According to transition-state theory with Eckart tunneling on ωB97M-V//ωB97X-D3(BJ), the gas-phase abstraction reaction of H atoms with ZnCl₂ to give ZnCl and HCl has a log10 of the bimolecular rate constant in cm³/(molecule·s) at 100 °C (high-pressure limit) of -13.9, a log10 of the bimolecular rate constant in cm³/(molecule·s) at 200 °C (high-pressure limit) of -13.0, a log10 of the bimolecular rate constant in cm³/(molecule·s) at 300 °C (high-pressure limit) of -12.4 and a log10 of the bimolecular rate constant in cm³/(molecule·s) at 400 °C (high-pressure limit) of -12.0.
According to transition-state theory with Eckart tunneling on PBE0-D3(BJ)//ωB97X-D3(BJ), the gas-phase reaction RuO4 + HOSiH2OSiH2OH → RuO3(OSiH2OSiH2OH)(OH) (path: proton relay through the neighboring OH; second reactant: a molecular model of a pair of neighbouring silanols; surface modeled: silica) (remark: not checked against measurements; the direct proton transfer may be lower) has a log10 of the bimolecular rate constant in cm³/(molecule·s) at 100 °C (high-pressure limit) of -32.4, a log10 of the bimolecular rate constant in cm³/(molecule·s) at 200 °C (high-pressure limit) of -29.0, a log10 of the bimolecular rate constant in cm³/(molecule·s) at 300 °C (high-pressure limit) of -26.7 and a log10 of the bimolecular rate constant in cm³/(molecule·s) at 400 °C (high-pressure limit) of -25.0.